At the SevenNet-l3i5 (machine-learned potential) level, MgCdTe2 in I-42d shows a relative energy E_rel (reference: Cm structure) of -2.29 meV per atom.
At the DFT (PBEsol) level, orthorhombic NaLiMg2F6 in Amm2 ((100) in-plane biaxial strain of -2%) shows a volume of 10 Å³/atom.